## Os2Al3 [I4/mmm], unsupported 3.09-nm-thick nanosheet with (101) faces, made, atomic layers: 51, termination: Al on both faces, as-cut spacing to next Al layer: 0.59 Å, temperature: 300 K, transport direction: [010]
PBEsol + non-self-consistent spin-orbit coupling on rescaled r2SCAN geometries results
remark: not checked against measurements; functionals differ widely on its moments; run without spin, though it may be magnetic
ballistic-limit G/W (chemical potential shift Δμ = -0.2 eV): 27.4 G₀/nm
ballistic-limit G/W (chemical potential shift Δμ = -0.1 eV): 23.1 G₀/nm
ballistic-limit G/W (chemical potential shift Δμ = +0.1 eV): 18.7 G₀/nm
ballistic-limit G/W (chemical potential shift Δμ = +0.2 eV): 15.4 G₀/nm

## SiH3 adsorbed on Si-terminated PtSi(011) (axes b < a < c) precovered with 17.7 Pt per nm², slab cell with a surface area of 1.58 nm²
rev-vdW-DF2 results
remark: a bond is so stretched that an adsorbate may be little more than its pieces
q_Bader(ads): 0.89 e
adsorption-induced work function change: -0.17 eV
highest-frequency harmonic mode of the adsorbate: 2110 1/cm

## bare monoclinic ZrO2(-111), gain peak (mostly the C-H stretch of CH3 bonded to N; the higher in wavenumber of 2 such) in the infrared difference spectrum (after less before, reacting groups only, field normal to the surface, 20 cm-1 line width) of the step SiMe3(NMe2) → SiMe3* + NMe2*, 1.3 nm² cell
r2SCAN+rVV10 results
remark: not checked against measurements; the product may have lower forms
increase in infrared intensity per cell (equivalent single line of the same height): 33 km/mol

## amorphous ternary oxide containing indium and zinc in a mole ratio of 5 to 1, O atom (bonded to 3 In; 2.99 Å from the defect) at an O vacancy (charge 0; the missing O was bonded to 4 In; nearest metals In at 1.9 Å, In at 2.3 Å, In at 2.5 Å, In at 2.7 Å and Zn at 3.1 Å)
LAK on r2SCAN geometries results
remark: such values missed their lab check; a learned potential made the glass; it may ionize in a larger cell
electric quadrupole coupling constant C_Q of the O-17 nucleus: 3.01 MHz

## c-Si, complex formed by substitutional gallium and substitutional gallium (Ga(Si)–Ga(Si)), spin state with total moment 0 μB for defect charge 0 and 1 μB for defect charge -1
DD-r2SCAN results
acceptor level (0/−1) above Ev: 0.45 eV
acceptor level (0/−1) below Ec: 0.70 eV

## splitting of surface-bound NiCl2 into surface-bound NiCl and Cl on the Al/Ni-terminated (110) face of NiAl already carrying 3.2 CH3CH(CH2)CH3 adsorbates per square nanometer, slab cell with a surface area of 0.94 nm²
r2SCAN+rVV10//rev-vdW-DF2 results
remark: the same calculation in rev-vdW-DF2 missed its lab check on clean surfaces' barriers; it may split as it lands
intrinsic activation energy of the surface step, from the adsorbed reactant: 0.33 eV

## wurtzite GaN [P6_3mc], complex formed by a lithium interstitial and iron incorporated on the gallium sublattice (Li(i)–Fe(Ga)), ground-state configuration in each charge state
r2SCAN results
remark: not checked against measurements
donor level (+1/0) above Ev: 1.71 eV
shift per unit pressure of the (+1/0) defect level measured from the valence band edge, ET − EV: 5 meV/GPa
pressure coefficient of the (+1/0) transition level relative to the conduction band, as depth below the CBM: 31 meV/GPa

## reaction Al(CH3)3* → Al(CH3)2* + CH3* on Al-terminated RuAl(100) precovered with 2.5 (EtCp) per nm², slab cell with a surface area of 1.61 nm²
harmonic transition-state theory on rev-vdW-DF2 results
remark: this method missed its lab check on clean surfaces' barriers; the barrier may be far too high, as the path may not begin at the reactant's lowest pose; the saddle has no imaginary mode on a rigid slab; the layer rearranges into a higher form than its reference, and a lower one may exist; the search may have missed a lower arrangement of the layer; any barrier to entering the layer is left out
base-10 logarithm of the reaction probability per incident gas molecule at 300 °C, if not blocked by the layer: -9.1

## O vacancy with added 2 H near the interface of SiO2 on relaxed Si0.5Ge0.5(001), 0.0 Å from interface 1 on the amorphous SiO2 side
TASK results
remark: one site in one model; shallow levels aren't counted
defect charge q stable over the whole Si0.5Ge0.5 bandgap: 0.00 e

## Ga(CH2)(CH3)2···NH3 product complex formed by gas-phase abstraction from Ga(CH3)3 by NH2, in the doublet electronic state
PW6B95-D3(BJ)//ωB97X-D3(BJ) results
remark: not checked against measurements
enthalpy at 298 K with respect to the infinitely separated reactants: -90.4 kJ mol⁻¹

## zincblende InP [F-43m], complex formed by the phosphorus vacancy and selenium incorporated on the phosphorus sublattice (V(P)–Se(P)), charge +1, spin 1/2, about C1 symmetry, nucleus: In with 4 P at 2.55 to 2.57 Å, 8.4 Å from the atom with the most spin
HSE06 results
remark: this charge is never the stable one; the isotropic part lacks core polarization
Fermi contact hyperfine parameter a of ¹¹⁵In: 110 MHz
¹¹⁵In dipolar hyperfine coupling T (A∥ = A_iso + 2T): 6.93 MHz

## RuO(CH2CHCHCH2)* → Ru(CH2CHCHCH2)* + O* on Ru(10-15) precovered with 8.9 O/nm², slab cell with a surface area of 1.35 nm²
r2SCAN+rVV10//rev-vdW-DF2 results
remark: this method puts whole depositions too far uphill; the layer rearranges into a higher form than its reference, and a lower one may exist; the search may have missed a lower arrangement of the layer
reaction energy with each species adsorbed separately: -0.01 eV

## ordered Mg0.25Zn0.75Se [P-43m], silicon incorporated on the zinc sublattice (Si(Zn)), atomically ordered alloy
HSE06 results
dNN(Si–Se) at q = +2: 2.31 Å
displacement of Si from the lattice site in charge state +2: 0.02 Å
dNN(Si–Se) at q = 0: 2.41 Å
displacement of Si from the lattice site in charge state 0: 1.56 Å

## reaction Rh(acac)(cod)* → Rh(cod)* + acac* on Rh(111) precovered with 2.5 CH3 per nm², 1.57 nm² cell, acac: acetylacetonate, cod: 1,5-cyclooctadiene
RPBE//rev-vdW-DF2 results
remark: the layer rearranges into a higher form than its reference, and a lower one may exist; the search may have missed a lower arrangement of the layer; any barrier to entering the layer is left out; DFT didn't follow the whole path
transition-state energy relative to the gas-phase reactant: 0.76 eV

## α-quartz GeO2, aluminum incorporated on the germanium sublattice (Al(Ge)), charge +1, spin 1, about C2 symmetry, nucleus: Ge with 4 O at 1.72 to 1.75 Å, 3.76 Å from the atom with the most spin, mean of 2 alike
HSE06 results
remark: the isotropic part lacks core polarization
⁷³Ge principal hyperfine coupling constant of smallest magnitude: 0.87 MHz
⁷³Ge A-tensor principal component (second largest in magnitude): 1.06 MHz
principal ⁷³Ge HFCC of greatest magnitude: 1.10 MHz

## Si3H8* → SiH3SiHSiH3* + H* (MnP-type RhSi(011), b < a < c, Si-terminated, precovered with 12.6 Si nm⁻²), slab cell with a surface area of 1.58 nm²
harmonic transition-state theory on optB88-vdW//rev-vdW-DF2 results
remark: the same calculation in rev-vdW-DF2 missed its lab check on clean surfaces' barriers; the search may have missed a lower arrangement of the layer
log10 of the forward rate constant in s⁻¹ at 200 °C: 9.3
log10 of the forward rate constant in s⁻¹ at 300 °C: 9.7
log10 of the forward rate constant in s⁻¹ at 400 °C: 10.0
lg(k_rev/s⁻¹) at 300 °C, site-normalised, unit coverages: 3.5
log10 of the probability of reaction per surface impingement from the gas at 300 °C: -1.0

## bixbyite In2O3, complex formed by the indium vacancy and gallium incorporated on the indium sublattice (V(In)–Ga(In)), first In site 6-coordinate by O, mean 2.19 Å, second In site 6-coordinate by O, mean 2.19 Å, spin-only moments 1 μB (charge -2) and 0 μB (charge -3), charge -3 in a higher-lying local minimum
HISS + one-dimensional multiphonon theory with HSE06 coupling results
remark: one charge is never the lowest (negative U); the host also self-traps holes; from an extrapolated curve; other routes probably dominate; such values missed their lab check badly, and real capture can be far faster
direct MPE hole capture cross section at room temperature (initial charge -3): 1.2e-16 cm²

## 4H-SiC [P6_3mc], complex formed by a fluorine interstitial and magnesium incorporated on the silicon sublattice (F(i)–Mg(Si)), 4H polytype, charge +1, spin 1, on the quasi-cubic site of Si, about Cs symmetry, nucleus: C with 3 Si at 1.83 to 1.85 Å and 1 Mg at 2.03 Å, 3.59 Å from the atom with the most spin
HSE06 results
A(¹³C) principal value (smallest in magnitude): 0.33 MHz
principal ¹³C hyperfine coupling constant of intermediate magnitude: -0.56 MHz
¹³C hyperfine tensor eigenvalue with the largest absolute value: 30.8 MHz
core spin-polarisation contribution to the ¹³C Fermi contact term: -12.3 MHz

## β-Si3N4, complex formed by an oxygen interstitial and magnesium incorporated on the silicon sublattice (O(i)–Mg(Si)), charge -1, spin 1/2, about Cs symmetry, nucleus: Si with 4 N at 1.72 to 1.75 Å, 2.76 Å from the atom with the most spin
PBEsol on HSE06 geometries results
remark: the isotropic part lacks core polarization
isotropic hyperfine interaction with the ²⁹Si nucleus: 1.79 MHz
A_dip(²⁹Si) (A∥ = A_iso + 2A_dip): -0.49 MHz

## C-for-Si substitution in the near-interface region of SiO2 on polar-oriented 4H-SiC, 0.9 Å into the amorphous SiO2 from interface 2, the C face, (000-1), of 4H-SiC against SiO2, at a site bonded to 1 C + 3 O
r2SCAN results
remark: one site in one model; the same calculation in HSE06 missed its lab check
effective correlation energy U for defect charge q = -1: -1.06 eV

## gas-phase dissociative electron attachment e⁻ + AlMe2(NC4H8) → AlMe2⁻ + NC4H8, ligand: pyrrolidino
CCSD(T)//ωB97X-D3(BJ) results
remark: not checked against measurements
thermochemical onset at 0 K: 3.14 eV

## an extra Al atom in amorphous GeSe, mean over cells' lowest sites
r2SCAN+rVV10 on r2SCAN geometries results
remark: not checked against measurements; a learned potential made the glass
transition level (+3/+1) above Ev: 0.00 eV

## Sn on Cu sites at the coincidence-matched interface of TiN(001) with Al-terminated θ-CuAl2(001), Γ = 1/0.72 atoms/nm², 1:4 interface supercell, twisted by 0°, TiN lattice strained 0.3% and 0.3%
r2SCAN results
remark: not checked against measurements; an idealized interface, with no sites tried inside the TiN; the solute relaxes over 1 Å off that site
E_seg,min (from a substitutional site in bulk CuAl2, negative if bound): -0.05 eV

## bare (111)-oriented Ir, band of the C-C stretch of CH2 bonded to C and Ir (one mode per cell) at the reacting site after the step Ru(EtCp)2 → C14H17Ru* + H* (Ru(EtCp)2 dissociates at a C-H bond of an ethyl's CH3), 1.0 nm² per periodic cell
rev-vdW-DF2 results
remark: such values missed their lab check in r2SCAN+rVV10; the product may have lower forms
harmonic vibrational frequency: 970 1/cm

## monoclinic HfO2, complex formed by a copper interstitial and indium incorporated on the hafnium sublattice (Cu(i)–In(Hf)), charge +1, spin 1/2, about C1 symmetry, nucleus: Cu with 4 O at 1.90 to 1.93 Å, 1 In at 2.51 Å and 1 Hf at 2.58 Å, part of the defect and with the most spin
r2SCAN on HSE06 geometries results
remark: transition-metal guests' couplings missed their lab check; the orbital term is left out, and may be large
⁶³Cu anisotropic hyperfine constant b (A∥ = a + 2b): -229 MHz

## (101) face of α-cristobalite (SiO2) bearing 4.9 single silanols (≡Si–OH) per square nanometre, reaction B-O-H* + Ti(OMe)4 → B-O-Ti(OMe)3* + MeOH (next cycle's ligand exchange; following O-H* + BCl3 → O-BCl2* + HCl and then O-BCl2* + H2O → O-BCl(OH)* + HCl and then O-BCl(OH)* + H2O → O-B(OH)2* + HCl; the grafted B is bonded to one O of the surface), A_cell = 1.63 nm²
r2SCAN+rVV10 results
remark: charges from the smooth valence density
QTAIM charge on the reacting H atom at the transition state: 0.65 e
QTAIM charge on the reacting Ti atom at the transition state: 2.28 e

## hexagonal La2O3 [P-3m1], C on O's site, net spin 2 μB at charge 0 and 1 μB at charge -1
HISS results
ΔQ in the one-dimensional configuration coordinate diagram (0/-1): 2.41 amu^½ Å
max. atomic displacement, 0/-1: 0.08 Å

## gas-phase ligand exchange TaH3Cp2 + SiH3N(CH3)2 → TaH2(N(CH3)2)Cp2 + SiH4
PBE0-D3(BJ)//ωB97X-D3(BJ) results
remark: not checked against measurements
activation enthalpy at 298 K relative to the separated reactants on the singlet surface: 129.4 kJ mol⁻¹

## saturated GaAs(110) with one Ga–OH bond per topmost Ga and one As–H bond per topmost As, band of the bend of OH bonded to Ga (mixed with the rock of CH3 bonded to Si; the lower in wavenumber of 2 such; 2 modes per cell) at the reacting site after the step O-H* + SiMe3(NMe2) → O-SiMe3* + HNMe2, 1.4 nm² per periodic cell
PBEsol results
remark: not checked against measurements; the product may have lower forms
integrated IR absorption intensity per cell, polarised along the surface normal: 12 km/mol

## amorphous In-Ga-Zn oxide (In:Ga:Zn = 10:1:1), O atom (bonded to 3 In at 2.04 to 2.11 Å), defect-free, quenched sample 5
HSE06 on r2SCAN geometries results
remark: such values missed their lab check; a learned potential made the glass
electric quadrupole coupling constant C_Q of the O-17 nucleus: -3.86 MHz

## the reaction Al(CH3CH(CH2)CH3)3* + CuI* → Al(CH3CH(CH2)CH3)3I* + Cu* on Al/Cu-terminated θ-CuAl2(101)
optB88-vdW//rev-vdW-DF2 results
remark: the same calculation in rev-vdW-DF2 missed its lab check; only an estimate, as no saddle converged
Ea relative to separately adsorbed reactants: 0.29 eV

## gaseous SiMe3(OtBu), name: (tert-butoxy)trimethylsilane
G0W0@ωB97X-D3(BJ)//ωB97X-D3(BJ) results
remark: not checked against measurements
negative of the energy of occupied level 14 relative to vacuum, counted from the highest, degenerate levels grouped: 21.9 eV
negative of the energy of occupied level 15 relative to vacuum, counted from the highest, degenerate levels grouped: 22.5 eV
negative of the energy of occupied level 16 relative to vacuum, counted from the highest, degenerate levels grouped: 22.9 eV
negative of the energy of occupied level 17 relative to vacuum, counted from the highest, degenerate levels grouped: 25.0 eV
negative of the energy of occupied level 18 relative to vacuum, counted from the highest, degenerate levels grouped: 30.4 eV